Computed values

adsorbate-free Pd(111), C atom (bonded to H, O and 2 C) of intact adsorbed iPrOH, surface coverage 0.95 nm⁻²
functional: r2SCAN+rVV10
d(C–H): 1.10 Å
d(C–O): 1.45 Å
carbon–carbon bond length: 1.51 Å
Δz above the uppermost heavy atom of the adsorbate-free surface: 3.3 Å